Calculated properties

a-InGaZnO4 (low density, 4.75 g/cc), O atom (bonded to 1 In and 2 Ga; 3.68 Å from the defect) at an O vacancy (charge 0; the missing O was bonded to 2 In and 1 Zn; nearest metals Zn at 1.6 Å, In at 1.9 Å, In at 2.5 Å, Ga at 3.0 Å and Ga at 3.5 Å) by HSE06 on r²SCAN geometries (remark: such values missed their lab check; a learned potential made the glass) -> nuclear quadrupole coupling constant C_Q of ¹⁷O 5.93 MHz